Computed values

With DFT-r2SCAN, we obtain for ordered Sn0.25Ge0.25Si0.5O2 [Cmmm, #65] a computed max. energy gap near EF of 2.911 eV and a computed energy gap between occupied and unoccupied states of 2.911 eV.